DFT results

[LDA] sphalerite-type CdSe, (110) face, 8.7 Å film: specific surface energy = 0.48 J m-2
[HSE06@PBE] O4TaY in No. 4, (100) face, 10.2 Å film: CBM depth below vacuum = 3.12 eV
[PBE] BaCd2P2 in No. 164: volume = 26.1 A^3/atom
[PBE] Ag2CuIS3Te in No. 8: mass density = 5.155 g cm⁻³, average nearest-neighbour interatomic distance = 2.445 Å, unit-cell edge length a = 8.990 Å, cell length b = 7.619 Å, lattice constant c = 5.945 Å, angle between the a and c axes of the conventional cell = 94.59 °